Simulation summary

PBEsol predicts that Ge2BiSb3Te8 (Cm) has a cell volume per atom of 32 A^3/atom. SevenNet-0+D3(BJ) (machine-learned potential) gives ilmenite-type MgSnO3 (R-3) a cell volume per atom of 11 A^3/atom. PET-OMAD-S (machine-learned potential) gives SnMoO5 (Pmc21, No. 26) a cell volume per atom of 16 A^3/atom. PET-MAD-S 1.6 (machine-learned potential) predicts that ordered Sc0.6Al0.2In0.2N (Imm2, No. 44) has a cell volume per atom of 11 A^3/atom.